Computed values

Formula  Symmetry  System  Theory  Remark  Conduction-band effective mass [m_e]
Sr2CaMoO6  Fm-3m  at 4.5 GPa  r2SCAN  -  0.88
Al7Ga2P3As6  Cm  -  LDA  doubtful  0.33